Simulation summary

(112̄0) trigonal SnNiSb₂ surface (P3m1), 6.1 Å thick
functional: PBEsol
density of states within about 0.2 eV of the Fermi level: 0.723 states/eV per atom